Calculated properties

- elementary step MoF4* + * → MoF3* + F* on Mo(321): RPBE//rev-vdW-DF2 activation energy (Ea) relative to the adsorbed reactant state 0.04 eV
- the reaction CH2NH* → CHNH* + H* on Ru(0001): optB88-vdW//rev-vdW-DF2 (remark: the same calculation in rev-vdW-DF2 missed its lab check) activation energy (Ea) relative to the adsorbed reactant state 0.22 eV, apparent activation energy relative to the gas-phase reactant -1.64 eV